DFT results

Crystal	Space group	System	measured	Functional	Hole eff. mass (directional harmonic avg.) [mₑ]	Strain energy [meV atom⁻¹]	Average in-plane normal stress (+ tensile, − compressive) [GPa]
zinc-blende CdTe	F-43m	ε_biax = +0.5% in the (001) plane	unstrained CdTe (zincblende, F-43m): hole mass 0.66 m_e	SCAN	0.180	0.618	0.196